Simulation summary

tetragonal BaCr$_{2}$As$_{2}$ [#139], (101) surface plane, 11.5 Å film / GGA-PBE (remark: not the ground state) / magnetic moment per atom 1.07 μB/atom
cubic Ni [#225], (001) surface plane, 8.7 Å film / GGA-PBEsol / magnetic moment per atom 0.70 μB/atom
monoclinic Co$_{5}$AgPd [#11] / DFT-LDA / magnetic moment per atom 1.22 μB/atom
hexagonal CoAg [#187], (11-20) surface plane, 7.9 Å film / optB88-vdW / magnetic moment per atom 0.79 μB/atom
orthorhombic PbCrO$_{4}$ [#65], (010) surface plane, 10.1 Å film / GGA-PBEsol / magnetic moment per atom 0.31 μB/atom
Co, (111) film, about 8 Å thick / MS2 / magnetic moment per atom 1.79 μB/atom
orthorhombic Fe$_{5}$Ni [#65] / GGA-PBE / magnetic moment per atom 2.01 μB/atom
TiFeSb, (110) film, about 8 Å thick / PW91 / magnetic moment per atom 0.30 μB/atom
ZrFe6Ge6 [P6/mmm] / GGA-PBEsol / magnetic moment per atom 0.62 μB/atom
NiPt, (100) slab, about 9 Å thick ({111} on the underlying cubic axes), with Pd for the outermost Pt / DFT-LDA / magnetic moment per atom 0.51 μB/atom
trigonal VCrSe$_{2}$ [#164] / GGA-PBEsol (remark: not the ground state) / magnetic moment per atom 1.24 μB/atom
tetragonal KFe$_{2}$As$_{2}$ [#139] / revPBE / magnetic moment per atom 0.33 μB/atom
Co2Si [Pnma] / r²SCAN / magnetic moment per atom 0.49 μB/atom
orthorhombic Co$_{2}$Pd [#71] / PW91 / magnetic moment per atom 1.26 μB/atom
tetragonal CsFe$_{2}$As$_{2}$ [#139] / GGA-PBEsol / magnetic moment per atom 0.32 μB/atom
tetragonal ScTaRuFe [#99] / GGA-PBEsol / magnetic moment per atom 0.02 μB/atom
WVO4 [Cmmm], (100) surface, 13.3 Å film / GGA-PBE / magnetic moment per atom 0.29 μB/atom
rhombohedral FeVO$_{3}$ [#161] / r²SCAN (remark: doubtful) / magnetic moment per atom 1.16 μB/atom; vs observed: FeVO3 (phase not stated): saturation moment per atom = 0.03 μB (4.2 K, at 11 kG, weak net moment, vibrating coil magnetometer)
L10 NiFe, (110) surface plane, 7.1 Å film / GGA-PBE / magnetic moment per atom 1.69 μB/atom
B2 FeCo / WC / magnetic moment per atom 2.27 μB/atom; vs observed: saturation moment per atom = 2.35 μB (CuZn type, 0 K, ordered state)
orthorhombic CrAlO$_{2}$Cl$_{2}$ [#25] / GGA-PBE / magnetic moment per atom 0.50 μB/atom
orthorhombic Fe$_{2}$CoAu [#47], (110) surface plane, 4.3 Å film / GGA-PBE / magnetic moment per atom 1.91 μB/atom
beta-Mn$_{2}$V$_{2}$O$_{7}$ [#12], (010) surface plane, 12.8 Å film / r2SCAN+rVV10 / magnetic moment per atom 0.91 μB/atom
tetragonal PbRuO$_{3}$ [#140] / GGA-PBEsol / magnetic moment per atom 0.25 μB/atom
oP10-FeB$_{4}$, (010) surface plane, 5.3 Å film / GGA-PBE / magnetic moment per atom 0.13 μB/atom
orthorhombic VCrO$_{2}$Cl$_{2}$ [#25] / PBEsol+U / magnetic moment per atom 0.83 μB/atom
hexagonal RbNiCl$_{3}$ [#194] / PBE+U / magnetic moment per atom 0.40 μB/atom
monoclinic Ca$_{2}$Ti$_{2}$MnO$_{8}$ [#12], (110) surface plane, 10.4 Å film / r²SCAN / magnetic moment per atom 0.23 μB/atom
α-TiCl3 [R-3] / DFT-LDA / magnetic moment per atom 0.25 μB/atom
FeCo2Pt [Pmmm], (110) surface, 8.4 Å film / GGA-PBE / magnetic moment per atom 1.65 μB/atom
tetragonal Hf$_{3}$CrN$_{4}$ [#123] / WC / magnetic moment per atom 0.34 μB/atom
Li2CrO3 [Cc], (010) surface, 8.4 Å film / DFT-LDA / magnetic moment per atom 0.33 μB/atom